## H₂SO₄-assisted water attack on B(OH)₂–OSi(OH)₃ with B–O bond rupture in the aqueous phase (molecular model of borosilicate glass), associative mechanism, 3 additional explicit waters, preformed etchant complex at 1 mol/L
LC-ωPBE-D3(BJ)/SMD//B3LYP-D4 results
remark: this method missed its lab check
Gibbs energy barrier at 25 °C (largest rise from the reactants or any minimum reached first): 54.1 kJ/mol
log10 of the Eyring rate per bond in s⁻¹ (25 °C, 1 mol/L of preassociated etchant): 3.3

## the aqueous cleavage of the Sn-O bond of Sn(CH3)(OH)2-OSn(OH)2CH3 (a cluster model of a tin-oxo resist) by water (helped by NH3), 3 further explicit waters, etchant at 1 mol/L, hydrolysis
LC-ωPBE-D3(BJ)/SMD//B3LYP-D4 results
remark: this method missed its lab check; rough, as its top isn't a saddle; the metal has fewer neighbors than in many solids, so may react far more easily than its film; the metal may hold too few waters; ωB97M-V's barriers on metals are below measured ones; forms with a further bridge, which can be much lower, were left out
Gibbs energy barrier at 25 °C (largest rise from the reactants or any minimum reached first): 22.0 kJ/mol
log10 of the Eyring rate per bond in s⁻¹ (25 °C, 1 mol/L of etchant): 8.9

## Si–Ge bond cleavage in SiH₂(GeH₃)-GeH₃ (a cluster model of SiGe) by aqueous F⁻ in the presence of NH₄⁺, 3 more waters included explicitly, 1 mol dm⁻³ etchant with its components already associated, proceeds directly with no adduct
r2SCAN-D4/SMD//B3LYP-D4 results
remark: this method missed its lab check; rough, as its top isn't a saddle; a lower path may exist; ωB97M-V's barriers for Ge and SiGe are far above those from measured etch rates
Gibbs energy barrier at 25 °C (largest rise from the reactants or any minimum reached first): 102.7 kJ/mol
log10 of the Eyring rate per bond in s⁻¹ (25 °C, 1 mol/L of preassociated etchant): -5.2

## the aqueous cleavage of the Si-O bond of Si(CH3)3-OSiH3 (a cluster model of a low-k organosilicate) by H2SO4, 3 further explicit waters, etchant at 1 mol/L, its parts already together, direct path with no adduct
r2SCAN-D4/SMD//B3LYP-D4 results
remark: this method missed its lab check
Gibbs energy barrier at 25 °C (largest rise from the reactants or any minimum reached first): 100.4 kJ/mol
log10 of the Eyring rate per bond in s⁻¹ (25 °C, 1 mol/L of preassociated etchant): -4.8

## the aqueous cleavage of the Si-N bond of Si(NH2)2(OH)-NH2 (a cluster model of silicon nitride) by water, 3 further explicit waters, in pure water, an alternative to the lowest path found, associative path
r2SCAN-D4/SMD//B3LYP-D4 results
remark: this method missed its lab check; ωB97M-V's Si-N barriers are far below those from measured etch rates
Gibbs energy barrier at 25 °C (largest rise from the reactants or any minimum reached first): 43.9 kJ/mol

## silicon nitride wet-etch step in which H2O cleaves the Si-N bond of the model cluster SiF₃-NH₂ in aqueous solution, in neat water with 3 additional explicit waters, associative route
ωB97M-V/SMD//B3LYP-D4 results
remark: this method missed its lab check; ωB97M-V's Si-N barriers are far below those from measured etch rates
Gibbs energy barrier at 25 °C (largest rise from the reactants or any minimum reached first, even off the path): 36.2 kJ/mol
log10 of the Eyring rate per bond in s⁻¹ (25 °C, in pure water): 6.5

## W-O bond breaking by H₃PO₄(aq) in WO₃ modeled as a WO₂(OH)-OWO₂OH cluster, 1 M etchant, 3 extra explicit solvent waters, competing path to the lowest found, bond from metal to incoming group forms first
ωB97M-V/C-PCM//B3LYP-D4 results
remark: this method missed its lab check; the metal has fewer neighbors than in many solids, so may react far more easily than its film; the metal may hold too few waters; ωB97M-V's barriers on metals are below measured ones; forms with a further bridge, which can be much lower, were left out
Gibbs energy barrier at 25 °C (largest rise from the reactants or any minimum reached first): 70.7 kJ/mol

## Si-O scission by HF(aq) in Si(OH)₃-OAl(OH)₂(H₂O) (Al silicate cluster), explicit solvation by 3 further H2O, 1 mol dm⁻³ etchant, by an associative mechanism
ωB97M-V/SMD//B3LYP-D4 results
remark: this method missed its lab check; the metal has fewer neighbors than in many solids, so may react far more easily than its film; the metal may hold too few waters; forms with a further bridge, which can be much lower, were left out
Gibbs energy barrier at 25 °C (largest rise from the reactants or any minimum reached first): 58.1 kJ/mol
log10 of the Eyring rate per bond in s⁻¹ (25 °C, 1 mol/L of etchant): 2.6

## aqueous cleavage of the Si-C bond of Si(OH)3-CH2NH2 (a cluster model of a low-k film, as made or after a plasma) by OH⁻, explicit solvation by 3 further H2O, 1 mol dm⁻³ etchant, by an associative mechanism
ωB97M-V/C-PCM//B3LYP-D4 results
remark: this method missed its lab check
Gibbs energy barrier at 25 °C (largest rise from the reactants or any minimum reached first): 103.6 kJ/mol
log10 of the Eyring rate per bond in s⁻¹ (25 °C, 1 mol/L of etchant): -5.4

## the aqueous cleavage of the Si-O bond of Si(CH3)(OH)2-OSi(OH)3 (a cluster model of a low-k organosilicate) by H3PO4, 3 further explicit waters, etchant at 1 mol/L, associative path
LC-ωPBE-D3(BJ)/SMD//B3LYP-D4 results
remark: this method missed its lab check
Gibbs energy barrier at 25 °C (largest rise from the reactants or any minimum reached first): 84.0 kJ/mol
log10 of the Eyring rate per bond in s⁻¹ (25 °C, 1 mol/L of etchant): -1.9

## Sc–O bond cleavage in Sc(OH)₂(H₂O)-OSc(OH)₂(H₂O) (a cluster model of Sc₂O₃) by HF₂⁻ in aqueous solution, 3 extra explicit H2O, [etchant] = 1 M, incoming ligand coordinates to the metal first
PBE0-D3(BJ)/SMD//B3LYP-D4 results
remark: this method missed its lab check; the metal has fewer neighbors than in many solids, so may react far more easily than its film; the metal may hold too few waters; ωB97M-V's barriers on metals are below measured ones; forms with a further bridge, which can be much lower, were left out
Gibbs energy barrier at 25 °C (largest rise from the reactants or any minimum reached first): 46.6 kJ/mol
log10 of the Eyring rate per bond in s⁻¹ (25 °C, 1 mol/L of etchant): 4.6

## OH⁻ attack on Ge(SiH₃)(OH)₂–H (molecular model of SiGe) in water with rupture of the Ge–H bond, associative alternative to the lowest reaction path identified, at 1 M etchant with 3 more explicit waters
ωB97M-V/C-PCM//B3LYP-D4 results
remark: this method missed its lab check; ωB97M-V's barriers for Ge and SiGe are far above those from measured etch rates
Gibbs energy barrier at 25 °C (largest rise from the reactants or any minimum reached first): 86.0 kJ/mol

## aqueous oxidation of the Ge-Ge bond of Ge(GeH3)(OH)2-GeH3 (a cluster model of germanium) by peracetic acid with HF, 3 extra explicit H2O, preassociated etchant at 1 mol/L, multistep oxidation
ωB97M-V/SMD//B3LYP-D4 results
remark: this method missed its lab check; B3LYP-D4 and ωB97M-V disagree, so the saddle may be misplaced; probably too high, as this functional overestimates saddles with a long O-O bond; ωB97M-V's barriers for Ge and SiGe are far above those from measured etch rates
Gibbs energy barrier at 25 °C (largest rise from the reactants or any minimum reached first): 95.2 kJ/mol
log10 of the Eyring rate per bond in s⁻¹ (25 °C, 1 mol/L of preassociated etchant): -3.9

## aqueous cleavage of the Si-O bond of Si(OH)2-O in the ring Si(OH)2O(Si(OH)2O)3 (a cluster model of SiO2) by OH⁻, explicit solvation by 3 further H2O, 1 mol dm⁻³ etchant, by an associative mechanism
LC-ωPBE-D3(BJ)/SMD//B3LYP-D4 results
remark: this method missed its lab check
Gibbs energy barrier at 25 °C (largest rise from the reactants or any minimum reached first): 56.4 kJ/mol
log10 of the Eyring rate per bond in s⁻¹ (25 °C, 1 mol/L of etchant): 2.9

## Ge-O bond breaking by HCl(aq) in SiGe modeled as a GeH₂(SiH₃)-OH cluster, associative mechanism, 3 additional explicit waters, preformed etchant complex at 1 mol/L
PBE0-D3(BJ)/SMD//B3LYP-D4 results
remark: this method missed its lab check
Gibbs energy barrier at 25 °C (largest rise from the reactants or any minimum reached first): 24.1 kJ/mol
log10 of the Eyring rate per bond in s⁻¹ (25 °C, 1 mol/L of preassociated etchant): 8.6

## Si-N hydrolysis step in acidic wet etching of SiCN (modeled by the Si(CH₃)(NH₂)₂-NHSiH₃ cluster) with aqueous H₃O⁺, associative alternative to the lowest reaction path identified, at 1 M etchant with 3 more explicit waters
PBE0-D3(BJ)/SMD//B3LYP-D4 results
remark: this method missed its lab check; ωB97M-V's Si-N barriers are far below those from measured etch rates
Gibbs energy barrier at 25 °C (largest rise from the reactants or any minimum reached first): 72.5 kJ/mol

## aqueous cleavage of the Si-O bond of Si(CH3)3-OSi(OH)3 (a cluster model of a silylated oxide or low-k film) by HO2⁻ (keeping its O-O bond), explicit solvation by 3 further H2O, 1 mol dm⁻³ etchant, by an associative mechanism
PBE0-D3(BJ)/SMD//B3LYP-D4 results
remark: this method missed its lab check
Gibbs energy barrier at 25 °C (largest rise from the reactants or any minimum reached first): 87.2 kJ/mol
log10 of the Eyring rate per bond in s⁻¹ (25 °C, 1 mol/L of etchant): -2.5

## aqueous cleavage of the Si-O bond of Si(OSiH3)2(SiH3)-OSiH3 (a cluster model of silicon's native oxide) by acid hydrolysis with H3O⁺, explicit solvation by 3 further H2O, 1 mol dm⁻³ etchant, direct mechanism involving no adduct, as an alternative to the lowest route found
ωB97M-V/C-PCM//B3LYP-D4 results
remark: this method missed its lab check; probably too high, as the hydronium must stay beside the bond
Gibbs energy barrier at 25 °C (largest rise from the reactants or any minimum reached first): 114.4 kJ/mol

## silicon nitride wet-etch step in which H2O cleaves the Si-N bond of the model cluster Si(OH)₂F-NHSiH₃ in aqueous solution, in neat water with 3 additional explicit waters, associative route
ωB97M-V/SMD//B3LYP-D4 results
remark: this method missed its lab check; ωB97M-V's Si-N barriers are far below those from measured etch rates
Gibbs energy barrier at 25 °C (largest rise from the reactants or any minimum reached first): 59.4 kJ/mol
log10 of the Eyring rate per bond in s⁻¹ (25 °C, in pure water): 2.4

## aqueous oxidation of the Si-H bond of Si(SiH3)(NH2)(OH)-H (a cluster model of silicon with nitrogen) by peracetic acid, explicit solvation by 3 extra waters, 1 molar etchant, oxidation in more than one elementary step
r2SCAN-D4/SMD//B3LYP-D4 results
remark: this method missed its lab check; probably overstates the barrier, as another protonated group would leave first
Gibbs energy barrier at 25 °C (largest rise from the reactants or any minimum reached first): 28.2 kJ/mol
log10 of the Eyring rate per bond in s⁻¹ (25 °C, 1 mol/L of etchant): 7.8

## Si-C cleavage by HF(aq) in SiF₃-CH(SiH₃)₂ (cluster model for SiC or SiCO), associative alternative to the lowest reaction path identified, at 1 M etchant with 3 more explicit waters
PBE0-D3(BJ)/SMD//B3LYP-D4 results
remark: this method missed its lab check
Gibbs energy barrier at 25 °C (largest rise from the reactants or any minimum reached first): 158.0 kJ/mol

## Si-O bond breaking by HF(aq) in SiO₂ modeled as a Si(OH)₃-OSi(OH)₃ cluster, associative alternative to the lowest reaction path identified, at 1 M etchant with 3 more explicit waters
PBE0-D3(BJ)/SMD//B3LYP-D4 results
remark: this method missed its lab check
Gibbs energy barrier at 25 °C (largest rise from the reactants or any minimum reached first): 62.2 kJ/mol

## HCl attack on Ge(OH)₃-OH in water with cleavage of the Ge-O bond, associative mechanism, 3 additional explicit waters, preformed etchant complex at 1 mol/L
PBE0-D3(BJ)/SMD//B3LYP-D4 results
remark: this method missed its lab check
Gibbs energy barrier at 25 °C (largest rise from the reactants or any minimum reached first): 25.1 kJ/mol
log10 of the Eyring rate per bond in s⁻¹ (25 °C, 1 mol/L of preassociated etchant): 8.4

## aqueous cleavage of the Si-N bond of Si(NH2)3-NH2 (a cluster model of silicon nitride) by acetic acid, explicit solvation by 3 further H2O, 1 mol dm⁻³ etchant, by an associative mechanism
ωB97M-V/SMD//B3LYP-D4 results
remark: this method missed its lab check; ωB97M-V's Si-N barriers are far below those from measured etch rates
Gibbs energy barrier at 25 °C (largest rise from the reactants or any minimum reached first): 22.7 kJ/mol
log10 of the Eyring rate per bond in s⁻¹ (25 °C, 1 mol/L of etchant): 8.8
log10 of the second-order Eyring rate constant per bond in L mol⁻¹ s⁻¹ (25 °C, dilute limit): 8.8